sodium bismuth disulfide [Cmmm]
functional: r²SCAN
remark: doubtful: it includes the strain energy of another functional's geometry
energy difference ΔE with respect to the Fdd2 ordered configuration: -9.071 meV atom⁻¹